## Ir1 La1 O5 Y1 (space group C2/m)
r2SCAN+rVV10 results
cell volume per atom: 14 Å^3/atom

## Sr3Y2P4 (space group I4/mmm)
r2SCAN results
density: 3.84 g/cm^3
energy above the convex hull of competing phases: 212 meV/atom
crystal binding energy relative to isolated atoms: 4.34 eV per atom
DOS at EF: 0.40 per eV per atom

## O4 Sb1 Sc1 (space group P2/c)
r2SCAN results
net magnetic moment μ: 0.0 Bohr magnetons per atom

## yttrium oxycyanamide (Y2O2(CN2)) (space group Immm), (010)-oriented surface
r2SCAN results
surface energy σ: 0.7 J m⁻²

## Fe1 Hf1 Si3 (space group P-6m2)
r2SCAN results
cell volume per atom: 15 Å^3/atom

## rock salt rubidium fluoride (space group Fm-3m)
r2SCAN results
relative total energy of the zincblende (ZB) structure: 122 meV/atom

## Co1 Na1 Ni1 O6 V1 (space group C2)
r2SCAN+U results
bulk modulus B0: 70 GPa

## Cu7 Na11 O12 (space group Cm)
r2SCAN+U results
rigidity modulus: 27 GPa
modulus of elasticity in tension: 71 GPa

## HgNiTi2O6 (space group R-3)
r2SCAN+U results
bulk modulus B0: 175 GPa

## ThNI (space group P4/nmm)
HSE06 results
calculated direct band gap: 3.61 eV

## RuReO4 (space group P21)
r2SCAN results
net magnetic moment μ: 0.0 Bohr magnetons per atom

## Ba1 S3 Zn2 (space group Pca2_1)
r2SCAN results
cell volume per atom: 25 Å^3/atom

## Ni2CuC2 (space group P-3m1)
r2SCAN results
cell volume per atom: 9 Å^3/atom

## In2 Se5 Tl4 (space group P4_132)
HSE06+D3 results
calculated direct band gap: 1.35 eV
calculated band gap with SOC: 1.04 eV
density: 6.58 g/cm^3
energy above the convex hull of competing phases: 157 meV/atom

## Ga2 S7 V4 (space group C2/m)
HSE06 results
calculated bandgap: 1.4 eV

## Ca4VO5 (space group R-3m)
HSE06 results
calculated bandgap: 2.9 eV

## Ga1 La1 Mg2 Mn1 P4 (space group Pnma)
r2SCAN+rVV10 results
calculated bandgap: 0.3 eV

## Zn2Ti3O8 (space group P-4), (210) surface
r2SCAN results
remark: may be polar
surface energy σ: 0.9 J m⁻²

## Zr3CoZn (space group Pnn2)
r2SCAN results
net magnetic moment μ: 0.0 Bohr magnetons per atom

## Ni1 Rh7 S12 (space group P1)
r2SCAN results
density: 6.18 g/cm^3
energy above the convex hull of competing phases: 22 meV/atom
crystal binding energy relative to isolated atoms: 4.49 eV per atom
DOS at EF: 0.15 per eV per atom

## B1 Fe4 Lu1 (space group P6/mmm)
r2SCAN results
cell volume per atom: 13 Å^3/atom

## MnCH3PO3·H2O (space group Pnma)
r2SCAN+rVV10 results
net magnetic moment μ: 0.0 Bohr magnetons per atom

## Cu1 F2 Li1 Na1 O1 (space group P2_1/m)
r2SCAN results
maximum on-site magnetic moment: 0.60 Bohr magnetons
magnetization: 0.00 T
energy by which FM order is favored over the best competing order: -118 meV per magnetic atom

## Al1 As3 Ba1 Fe1 Li2 (space group Pmmn)
r2SCAN results
calculated bandgap: 0.0 eV